At the r2SCAN+rVV10 level, Ta2VBi (R-3m) shows a crystallographic density D_x of 12.52 g/cm^3, an energy relative to competing phases of 130 meV per atom, a cohesive energy E_c of 5.96 eV per atom and an electronic density of states at the Fermi level N(E_F) of 0.81 per eV per atom. At the r2SCAN+rVV10 level, orthorhombic Ge2WO7 (C2221, No. 20) shows a volume of 9.9 Å³ per atom.